First-principles data

Calculations on the 197Au Mössbauer spectrum of Ba12SrAu6 [Im-3] with r2SCAN yield a quadrupole splitting (Au) of 2.22 mm/s, a field gradient Vzz (Au) of 20.9 ×10²¹ V/m² and a field gradient's asymmetry (Au) of 0.14.

With r²SCAN+rVV10, we obtain for the Mössbauer signal from 197Au nuclei in Cs3AuO (caesium auride oxide) [No. 194] a quadrupole splitting (Au) of -0.29 mm/s, a field gradient Vzz (Au) of -2.75 ×10²¹ V/m² and a field gradient's asymmetry (Au) of 0.00.